{"compound": "orthorhombic Cs2Ag2GeS4", "space_group": "Fddd", "method": "r²SCAN+rVV10", "electron effective mass m_e* along the c direction [m_e]": 0.33, "effective mass of electrons along the crystallographic b axis [m_e]": 0.41, "electron m* (∥ a) [m_e]": 0.42}